We ran MS-B86bl on ordered NbSe0.5S0.5 (space group No. 8) and found that its calculated band gap is 0.00 eV.
We ran MACE-MPA-0 (machine-learned potential) on Al8Co4IrNi2Pt (space group No. 42) and found that its lowest optical phonon at the zone centre (negative if imaginary) is 73.55 cm⁻¹.